DFT results

According to HSE06 on r2SCAN geometries, an O atom (bonded to 1 In, 1 Ga and 1 Zn; 3.17 Å from the defect) at an O vacancy (charge 0; the missing O was bonded to 1 In, 1 Ga and 1 Zn; nearest metals Zn at 1.4 Å, Ga at 1.7 Å, In at 1.9 Å, Zn at 2.8 Å and Zn at 3.4 Å) in amorphous InGaZnO4 of low density (5.53 g/cm³) (remark: such values missed their lab check; a learned potential made the glass) has a quadrupole coupling C_Q of ¹⁷O of 6.31 MHz.